Formula  Space group  Functional  Remark  E_f [eV atom⁻¹]
LaScAl2O6  #123  DFT (PBEsol)  doubtful: it includes the strain energy of another functional's geometry  -3.20